diamond (C), (As_C–Cᵢ) defect complex by DFT-HSE06 (remark: shallow levels aren't counted) → highest thermodynamically stable charge state 2 e, lowest stable charge state -1 e
monoclinic HfO₂ [P2₁/c], (Lu_Hf–Nb_Hf) defect complex by DFT-HSE06 (remark: shallow levels aren't counted) → highest thermodynamically stable charge state 1 e, lowest stable charge state -2 e
wurtzite GaN [P63mc], B on Ga's site next to Mg on Ga's site by DFT-HSE06 (remark: shallow levels aren't counted) → highest thermodynamically stable charge state 0 e, lowest stable charge state -1 e
hexagonal BN, (Va_N–Hᵢ) defect complex by DFT-HSE06 (remark: shallow levels aren't counted) → highest thermodynamically stable charge state 2 e, lowest stable charge state -1 e
α-quartz SiO₂, (B_Si–Mg_Si) defect complex by DFT-HSE06 (remark: the host may rearrange around B_Si–Mg_Si(+2); shallow levels aren't counted) → highest thermodynamically stable charge state 2 e
4H-SiC, (B_Si–Be_Si) defect complex by DFT-HSE06 (remark: shallow levels aren't counted) → highest thermodynamically stable charge state 0 e, lowest stable charge state -3 e
bixbyite Y₂O₃, (Oᵢ–Oᵢ) defect complex by DFT-HSE06 (remark: shallow levels aren't counted) → highest thermodynamically stable charge state 2 e
CuAu-I ordered InGaAs₂, Va_Ga center, chemically ordered alloy by DFT-HSE06 (remark: v_Ga can rearrange into a lower defect; shallow levels aren't counted) → highest thermodynamically stable charge state -1 e, lowest stable charge state -3 e